First-principles data

Ti3Te4 (R-3m) | r2SCAN+rVV10 | density of states within about 0.2 eV of the Fermi energy 0.675 states/eV per atom | DOS spin polarization near E<sub>F</sub> 83.80 % | largest local magnetic moment (spin contribution) 1.550 μB
BAl<sub>3</sub>N<sub>2</sub>As<sub>2</sub> (Cm) | DFT-HSE06 | calculated band gap 0.52 eV